Task: estimate the HSE06 result for Ba2Ag2SeTeBr2 (No. 99).
Answer: lowest optical phonon at the zone centre (negative if imaginary) 21.56 cm⁻¹

Q: What does PBEsol give for KHg2InSe4 (No. 23)?
A: The lowest optical phonon at the zone centre (negative if imaginary) is 34.34 cm⁻¹, the mean electronic relative permittivity is 7.013 and the long-wavelength refractive index (mean over directions) is 2.648.